Computed values

trigonal CaMg2(PO4)2 (P-3, #147) was studied in r2SCAN, where its energy offset between the first and second valence bands equals 0.00 eV. orthorhombic CsLiPr2S4 (Cmcm, #63) was studied in r2SCAN+rVV10, where its energy offset between the first and second valence bands equals 0.00 eV. cubic CsNbN2 (Fd-3m, #227) was studied in r2SCAN, where its energy offset between the first and second valence bands equals 0.00 eV. Within r2SCAN+rVV10, tetragonal ordered BaTe0.25Se0.75 (I4/mmm, #139) is found to have an energy offset between the first and second valence bands of 0.00 eV. Within r2SCAN, monoclinic Cu2Nb8O21 (C2/m, #12) is found to have an energy offset between the first and second valence bands of 0.00 eV. Na3CuBr4 (I-42m) was studied in r2SCAN+rVV10, where its energy offset between the first and second valence bands equals 0.00 eV. tetragonal Rb2HgO2 (I4/mmm, #139) was studied in r2SCAN, where its energy offset between the first and second valence bands equals 0.00 eV. Within r2SCAN, orthorhombic K2BO2(OH) (Pnma, #62) is found to have an energy offset between the first and second valence bands of 0.00 eV. orthorhombic Y3VO7 (C2221, #20) was studied in r2SCAN, where its energy offset between the first and second valence bands equals 0.13 eV. Within r2SCAN+rVV10, triclinic PtSe2Br6 (P-1, #2) is found to have an energy offset between the first and second valence bands of 0.14 eV. rhombohedral Cs2K2HgBi2 (R-3m, #166) was studied in r2SCAN+rVV10, where its energy offset between the first and second valence bands equals 0.25 eV. monoclinic Li2Sc(HPO4)(PO4) (P21, #4) was studied in r2SCAN, where its energy offset between the first and second valence bands equals 0.00 eV. Within r2SCAN+rVV10, trigonal FeSn2(CN)6 (P-3, #147) is found to have an energy offset between the first and second valence bands of 0.01 eV. Within r2SCAN+rVV10, tetragonal CuInI4 (I-4, #82) is found to have an energy offset between the first and second valence bands of 0.00 eV. Within r2SCAN+rVV10, monoclinic AgCdAlTe3 (Cm, #8) is found to have an energy offset between the first and second valence bands of 0.40 eV. Within r2SCAN, monoclinic Sr3B2S6 (C2/m, #12) is found to have an energy offset between the first and second valence bands of 0.14 eV. Within r2SCAN+rVV10, HfI2Br2 (P2/c) is found to have an energy offset between the first and second valence bands of 0.27 eV. Within r2SCAN, triclinic Na8P8O24·6H2O (P-1, #2) is found to have an energy offset between the first and second valence bands of 0.02 eV. orthorhombic SrCaSi (Pnma, #62) was studied in r2SCAN, where its energy offset between the first and second valence bands equals 0.00 eV. hexagonal BaZnOTe (P63mc, #186) was studied in r2SCAN+rVV10, where its energy offset between the first and second valence bands equals 0.00 eV. Within r2SCAN, monoclinic Al2(Se2O5)(SeO3)2 (Pc, #7) is found to have an energy offset between the first and second valence bands of 0.00 eV. tetragonal Tl2InBr5 (I4mm, #107) was studied in r2SCAN+rVV10, where its energy offset between the first and second valence bands equals 0.00 eV. triclinic SrCaYBiO6 (P-1, #2) was studied in r2SCAN, where its energy offset between the first and second valence bands equals 0.01 eV. monoclinic C10H5Ag2N3O4 (Cc, #9) was studied in r2SCAN+rVV10, where its energy offset between the first and second valence bands equals 0.18 eV. monoclinic dibarium magnesium disilicate was studied in r2SCAN, where its energy offset between the first and second valence bands equals 0.00 eV. Within r2SCAN, tetragonal CuZn2AlS4 (I-42m, #121) is found to have an energy offset between the first and second valence bands of 0.05 eV. Within r2SCAN+rVV10, FrSnBr3 (Pm-3m) is found to have an energy offset between the first and second valence bands of 2.96 eV. triclinic C12H12Cl4N2Pt (P-1, #2) was studied in r2SCAN+rVV10, where its energy offset between the first and second valence bands equals 0.03 eV. Within r2SCAN, Rb2PdC2 (P-3m1) is found to have an energy offset between the first and second valence bands of 0.00 eV. rhombohedral AcSb5O12 (R-3m, #166) was studied in r2SCAN, where its energy offset between the first and second valence bands equals 0.09 eV. monoclinic BaSiS3 (C2/c, #15) was studied in r2SCAN+rVV10, where its energy offset between the first and second valence bands equals 0.00 eV. Within r2SCAN, monoclinic Li2HfSe3 (C2/m, #12) is found to have an energy offset between the first and second valence bands of 0.00 eV.